Cs4Te2Se3S in P1 by G₀W₀@r2SCAN -> theoretical difference between the direct and fundamental G0W0 band gaps without excitonic effects 0.00 eV
NaYOsH6 in F-43m by G₀W₀@r2SCAN -> theoretical difference between the direct and fundamental G0W0 band gaps without excitonic effects 0.05 eV
ordered Cs2Te0.5S2.5 in P1 by G₀W₀@r2SCAN -> theoretical difference between the direct and fundamental G0W0 band gaps without excitonic effects 0.00 eV
CsMoAsO6 in Ima2 by G₀W₀@r2SCAN -> theoretical difference between the direct and fundamental G0W0 band gaps without excitonic effects 0.00 eV
KAuS2 in P4/mbm by G₀W₀@r2SCAN -> theoretical difference between the direct and fundamental G0W0 band gaps without excitonic effects 0.35 eV
Ba2AgO2Cl in R-3m by G₀W₀@r2SCAN -> theoretical difference between the direct and fundamental G0W0 band gaps without excitonic effects 0.00 eV
K2BaBr4 in I-42d by G₀W₀@r2SCAN -> theoretical difference between the direct and fundamental G0W0 band gaps without excitonic effects 0.03 eV
Cs2TiOF4 in P4mm by G₀W₀@r2SCAN -> theoretical difference between the direct and fundamental G0W0 band gaps without excitonic effects 0.00 eV
Y2O2(O2) in C2/m by G₀W₀@r2SCAN -> theoretical difference between the direct and fundamental G0W0 band gaps without excitonic effects 0.17 eV
Zn2SbBF4 in P212121 by G₀W₀@r2SCAN -> theoretical difference between the direct and fundamental G0W0 band gaps without excitonic effects 0.14 eV
Mg2Ga2O5 in C2/m by G₀W₀@r2SCAN -> theoretical difference between the direct and fundamental G0W0 band gaps without excitonic effects 0.00 eV
beta-magnesium molybdate in C2/m by G₀W₀@r2SCAN -> theoretical difference between the direct and fundamental G0W0 band gaps without excitonic effects 0.05 eV